DFT results

crystal & symmetry & case & theory & remark & result \\
\hline
Ni$_5$Pd$_2$Co$_3$ & No. 8 & point defect V$_{Pd}^{0}$ (next to 2 Co, 6 Ni and 5 Pd), vs. pure elements, 30 atoms/cell & MACE-MPA-0 (machine-learned potential) & - & formation energy 1.49 eV \\
Al$_6$CuRu$_2$ & No. 12 & - & BLYP & doubtful: it includes the strain energy of another functional's geometry & formation energy -0.45 eV per atom \\
Al$_3$Cu$_4$Ag & No. 51 & - & r²SCAN+SOC & - & density of states within about 0.4 eV of the Fermi level 0.227 states/eV per atom \\
AgCoTi$_4$ & No. 123 & (101) slab, slab thickness = 11.3 Å & r2SCAN meta-GGA & - & work function 3.37 eV \\
CaFAt & No. 129 & two-dimensional structure, 3-layer-thick film & PET-MAD-S 1.6+D3(BJ) (machine-learned potential) & - & cleavage energy 0.23 J/m² \\
Rh$_2$CaSrGe$_2$ & No. 99 & - & PBEsol+DMFT & - & largest lasting moment of a d shell in the paramagnet 0.024 μB; largest instantaneous moment of a d shell 1.154 μB \\
NiIr$_2$Ca$_2$ & No. 71 & (100) slab, slab thickness = 10.8 Å & r²SCAN+rVV10 & - & work function 3.40 eV \\
SnZn$_2$GeAs$_4$ & No. 82 & - & HSE06 hybrid DFT & - & volume 24.0 Å³ per atom \\